Simulation summary

Within DFT-r2SCAN, orthorhombic La2GaAl5(010) surface (Amm2, No. 38) (t_film = 13.2 Å) is found to have a work function of 3.4 eV.
Within optB86b-vdW, monoclinic PtAgO2(010) surface (C2/m, No. 12) (t_film = 7.7 Å) is found to have a work function of 5.4 eV.
Within mBEEF, cubic Sr2InSn(110) surface (Fm-3m, No. 225) (t_film = 5.6 Å) is found to have a work function of 2.9 eV.
rhombohedral Sc4RhNi2(0001) surface (R-3m, No. 166) (t_film = 7.2 Å) was studied in TASK, where its work function equals 2.2 eV.
tetragonal Ti5Te4(101) surface (I4/m, No. 87) (t_film = 13.8 Å) was studied in DFT-r2SCAN, where its work function equals 3.7 eV.
trigonal Zr3C2N(10-10) surface (P-3m1, No. 164) (t_film = 11.4 Å) was studied in r2SCAN+SOC, where its work function equals 4.1 eV.
Within r2SCAN+rVV10+SOC, cubic Sc2PdAg(110) surface (Fm-3m, No. 225) (t_film = 4.7 Å) is found to have a work function of 3.6 eV.
A film, in (100) orientation, of Pd2In3 (around 11 angstroms thick, outermost indium swapped out for thallium) was studied in vdW-DF3-opt1, where its work function equals 4.5 eV.
rhombohedral Co3Ga2Al2(0001) surface (R-3m, No. 166) (t_film = 19.2 Å) was studied in SOGGA, where its work function equals 4.8 eV.
The (11-20) surface of MoNiCu (P-6m2) (8.2 Å film) was studied in DFT (LDA), where its work function equals 5.3 eV.
A (010) film of WPt3Ni (about 14 Å thick (on the ordered crystal's own axes), with Au for the outermost Pt) was studied in DFT-PBEsol, where its work function equals 5.3 eV.
hexagonal MgSc4C2S(11-20) surface (P-6m2, No. 187) (t_film = 5.0 Å) was studied in r2SCAN+D3(BJ), where its work function equals 3.1 eV.
The (10-10) surface of Y3ZnGa2 (P-3m1) (12.9 Å film) was studied in DFT (LDA), where its work function equals 3.5 eV.
tetragonal Au2Cu2Sn(100) surface (P4/mbm, No. 127) (t_film = 10.4 Å) was studied in DFT-r2SCAN, where its work function equals 4.6 eV.
Within WC, orthorhombic nickel monosilicide(110) surface (Pmmn, No. 59) (t_film = 8.8 Å) is found to have a work function of 4.8 eV. Experimentally, NiSi (Pnma) has a work function of 4.7 eV.
The (001) surface of LaRhGe (C2/m) (5.2 Å film) was studied in DFT-PBEsol, where its work function equals 2.5 eV.
Within DFT-PBEsol, the (11-20) surface of Bi2SbTe (R-3m) (11.5 Å film) (remark: doubtful) is found to have a work function of 4.3 eV.
orthorhombic WMoC2(100) surface (Imm2, No. 44) (t_film = 7.2 Å) was studied in r2SCAN+rVV10, where its work function equals 4.6 eV.
Within DFT-PBEsol, monoclinic Ru2GeSi(001) surface (P2_1, No. 4) (t_film = 9.5 Å) is found to have a work function of 4.6 eV.
Within LDA+SOC, tetragonal Pu2Pd2In(101) surface (P4/mbm, No. 127) (t_film = 3.5 Å) (remark: not the ground state) is found to have a work function of 3.3 eV.
Within WC, the (001) surface of WPd4 (I4/m) (9.6 Å film) is found to have a work function of 4.8 eV.
The (110) surface of V8Ru (I4/mmm) (6.3 Å film) was studied in DFT-PBEsol, where its work function equals 4.9 eV.
Within DFT-r2SCAN, orthorhombic NbCo3(001) surface (Pmmn, No. 59) (t_film = 9.0 Å) (remark: doubtful) is found to have a work function of 4.1 eV.
tetragonal Co4Pt3Pd2Ni(110) surface (P4/mmm, No. 123) (t_film = 7.5 Å) was studied in DFT-PBEsol, where its work function equals 5.1 eV.
Within SG4, monoclinic La5Pt2(001) surface (C2/c, No. 15) (t_film = 3.6 Å) is found to have a work function of 2.6 eV.
Within DFT-PBEsol, orthorhombic titanium monotelluride(010) surface (Pnma, No. 62) (t_film = 11.0 Å) is found to have a work function of 3.9 eV.
Within DFT-r2SCAN, cubic uranium dodecaboride(001) surface (Fm-3m, No. 225) (t_film = 7.4 Å) is found to have a work function of 5.2 eV. When UB12 (Fm-3m) is measured, the work function is 2.96 eV (298 K).
Within TASK, a neutral Cr-on-Pd antisite in a sheet of CrPd2O6 (27-atom cell) (remark: doubtful) is found to have a work function of 7.5 eV.
Within BEEF-vdW, rhombohedral Ti3AgS6(11-20) surface (R-3, No. 148) (t_film = 5.8 Å) is found to have a work function of 5.3 eV.
Within r2SCAN+D3(BJ), a sheet of AuF2 (Cmce) (1 layer) is found to have a work function of 6.5 eV.
Within DFT-PBEsol, the (100) surface of Ir5Pt (Cmmm) (5.8 Å film) is found to have a work function of 5.6 eV.
cubic Mn4GeS8(001) surface (F-43m, No. 216) (t_film = 4.6 Å) was studied in DFT (LDA), where its work function equals 5.1 eV.